Computed values

compound  space group  system  theory  remark  result
methylated amorphous SiO2 as a model for SiOCH, with 2.8 Si–CH3 nm⁻² and 1.4 OH nm⁻²  -  reaction [C4H12NSi]* + Ru(dmbd)(CO)3 → [C4H12NSi]Ru(dmbd)(CO)2* + CO (Ru(dmbd)(CO)3 = tricarbonyl(2,3-dimethylbutadiene)ruthenium) at a full inhibitor layer of bis(dimethylamino)dimethylsilane (bound by SiMe2(NMe2)2 + H* → SiC4H12N* + C2H7N; 0.7 per nm²), surface cell area 1.45 nm², p = 10 Pa  transition-state theory on rev-vdW-DF2//r2SCAN+rVV10  not checked against measurements; an unconfirmed saddle; one patch of a glass that a learned potential made; the slab may have a lower form; with estimated vibrations  Arrhenius activation energy of the reaction from the adsorbed state (250 °C) 1.69 eV; log10 of the rate constant of the reaction from the adsorbed state in s⁻¹ (250 °C) -4.4; log10 of the reverse rate constant in s⁻¹ (250 °C) 8.3; log10 of the reaction probability per collision (250 °C) -18.7
amorphous InGaZnO4  -  Zn atom (bonded to 3 O; to 4 O without the defect; 2.55 Å from the defect) at an O vacancy holding two H (charge +2; as one H on metal and a hydroxyl; the missing O was bonded to 2 Ga and 1 Zn; nearest metals Ga at 1.8 Å, Ga at 1.9 Å, Zn at 2.5 Å, Zn at 3.9 Å and Ga at 3.9 Å)  HSE06 on r2SCAN geometries  such values missed their lab check; a learned potential made the glass  quadrupole coupling C_Q of ⁶⁷Zn -54.1 MHz
clean W(110)  -  tetrakis(ethylmethylamido)hafnium adsorbed on a full inhibitor layer of pyridine (bound by pyridine → C5H4N* + ½ H2; 4.7 per nm²), 1.48 nm² supercell  r2SCAN+rVV10  not checked against measurements  molecular adsorption energy (negative if bound) -0.75 eV
Lu2ReC2  Pnma  r²SCAN meta-GGA geometry, axes labelled c, a, b from longest to shortest  HSE06 hybrid DFT  -  ballistic conductance per area (across the (001) plane) 0.206 ×10¹⁵ S/m²; ballistic conductance per area (across the (100) plane) 0.313 ×10¹⁵ S/m²; ballistic conductance per area (across the (010) plane) 0.301 ×10¹⁵ S/m²; ballistic conductance per area (across the (110) plane) 0.325 ×10¹⁵ S/m²; ballistic conductance per area (across the (101) plane) 0.278 ×10¹⁵ S/m²; ballistic conductance per area (across the (011) plane) 0.305 ×10¹⁵ S/m²
amorphous HfO2 with 6.7 OH per 100 Å² of surface  -  reaction O-H* + Hf(NMe2)4 → O-Hf(NMe2)3* + HNMe2 (Hf(NMe2)4 = tetrakis(dimethylamido)hafnium) at a full inhibitor layer of methanesulfonic acid (bound by MeSO3H + OH* → CH3SO3* + H2O; 4.2 per nm²), less one molecule per cell,, surface cell area 1.19 nm², p = 10 Pa  transition-state theory on HSE06-D3(BJ)//r2SCAN+rVV10  not checked against measurements; an unconfirmed saddle; one patch of a glass that a learned potential made; the reference layer relaxed to a lower form; the separated products may be too high; with estimated vibrations  log10 of the net rate per site in s⁻¹, ignoring competing reactions (150 °C) -3.0; log10 of the net rate per site in s⁻¹, ignoring competing reactions (250 °C) -3.8; log10 of the net rate per site in s⁻¹, ignoring competing reactions (350 °C) -4.4
clean Mo(110)  -  HfCl4 adsorbed on a full inhibitor layer of 3-hexyne (bound by hexyne → C6H9* + ½ H2; 3.3 per nm²), less one molecule per cell,, surface cell area 1.54 nm², p = 10 Pa  transition-state theory on r2SCAN+rVV10  not checked against measurements; it binds more strongly between the inhibitors; with estimated vibrations  log10 of the equilibrium fractional coverage by the intact molecule, ignoring reactions (250 °C) -8.2
4H-SiC  P63mc  B on Si's site, 4H polytype, hexagonal (h) Si site, charge -1, no free-carrier scattering, 1e20 defects/cm³, averaged over directions  r2SCAN + T-matrix and Boltzmann transport  this method missed its lab check on dopants that give free carriers; the defect's scattering is probably a little low  lattice thermal conductivity at 300 K (with only the defect's force-constant change) 377 W/(m K)
amorphous In-Ga-Zn oxide (In:Ga:Zn = 2:1:3)  -  In atom (neighbours O at 2.11, 2.13, 2.18, 2.22, 2.27 and 2.36 Å; nearest metal In at 3.07 Å; 4.39 Å from the defect) at an O vacancy holding one H (charge 0; as H on metal; the missing O was bonded to 2 In, 1 Ga and 1 Zn; nearest metals In at 1.7 Å, In at 1.8 Å, Ga at 2.5 Å, Zn at 2.6 Å and Zn at 3.2 Å)  LAK on r2SCAN geometries  a learned potential made the glass; this form is never the stable one in HSE06  net s spin on the atom (in its PAW sphere) -0.001 electrons; net p spin on the atom (in its PAW sphere) -0.001 electrons; net d spin on the atom (in its PAW sphere) 0.000 electrons
monoclinic HfO2 (P21/c) alloyed with Ce at 12.5% of the metal sites  -  epitaxially strained to the (001) plane of the polar phase at 0% biaxial strain, in its own lowest-energy orientation, single Hf28Ce4O64 SQS  r2SCAN+rVV10  -  mean Bader charge of Ce 2.41 e; mean Bader charge of Hf 2.72 e; mean Bader charge of O -1.34 e
an isolated pair of neutral Se and I atoms  -  lowest electronic state found, relative to the separate atoms  scalar-relativistic ωB97M-V  not checked against measurements  interaction energy (2.2 Å apart) -1.515 eV; interaction energy (2.4 Å apart) -2.091 eV
copper  Fm-3m  one fluorine atom captured by a single vacancy, vacancies in thermal equilibrium, HF and H2 partial pressures of 1 bar each, neglecting compound formation  PBEsol on rescaled r2SCAN geometries  not checked against measurements; it has a very soft mode at the vacancy, so its vibrations are rough  log10 of the solubility in F atoms per host atom (100 °C) -34.3; log10 of the solubility in F atoms per host atom (400 °C) -20.0; log10 of the solubility in F atoms per host atom (800 °C) -13.2
gaseous RuF3  -  name: ruthenium trifluoride  r2SCAN-D4//ωB97X-D3(BJ)  not checked against measurements  vertical ionization energy 10.43 eV; vertical electron affinity 2.31 eV; adiabatic electron affinity 2.67 eV; anion vertical detachment energy 3.50 eV
otherwise H-covered Si(001)-2×1  -  reaction SiH2Cl2(g) → SiH2Cl* + Cl* (dissociative adsorption; SiH2Cl goes to the Si atom and Cl to the Ga atom) at the two atoms of one dimer (bare Si and bare Ga), 2.36 nm² cell  transition-state theory on rev-vdW-DF2//r2SCAN+rVV10  r2SCAN+rVV10 missed its lab check on barriers  log10 of the rate constant of crossing the barrier in s⁻¹ (from the adsorbed state, 800 °C) 10.5; log10 of the rate constant of crossing the barrier in s⁻¹ (from the adsorbed state, 1000 °C) 10.8
amorphous oxide of In and Ga in the atomic ratio 3:1  -  O atom (bonded to 2 In and 1 Ga; 2.69 Å from the defect) at an O vacancy holding one H (charge -1; as H on metal; the missing O was bonded to 3 In and 1 Ga; nearest metals Ga at 1.6 Å, In at 2.3 Å, In at 2.6 Å, In at 3.0 Å and In at 3.6 Å)  LAK on r2SCAN geometries  such values missed their lab check; a learned potential made the glass; it may ionize in a larger cell; metals trap two of the electrons, and in HSE06 such forms are almost never as stable as charge +1  quadrupole coupling C_Q of ¹⁷O 4.92 MHz
a-Si3N4 with an areal density of 4.3 per nm² for NH2 and 4.3 per nm² for NH  -  reaction N-H* + PCl3 → N-PCl2* + HCl, 1.16 nm² supercell  HSE06-D3(BJ)//r2SCAN+rVV10  r2SCAN+rVV10 missed its lab check on barriers; its edge-sharing tetrahedra may be unusually reactive; one patch of a glass that a learned potential made; the adsorbed molecule has a nearly broken bond; the slab has a lower form  activation barrier (from the adsorbed state) 0.55 eV
aqueous conversion of [TiO(HPO4)(H2O)4] (distorted octahedral, singlet, ligand bound by 1 phosphoryl O, protonated at phosphoryl O) to [Ti(H2PO4)(OH)3(H2O)2] (octahedral, singlet, ligand bound by 1 phosphoryl O, protonated at phosphoryl O ×2)  -  balanced by liquid water; ligand, in any protonation state: phosphate  LC-ωPBE-D3(BJ)/SMD//B3LYP-D4 with no outer waters  not checked against measurements  standard Gibbs energy change at 25 °C 3.4 kJ/mol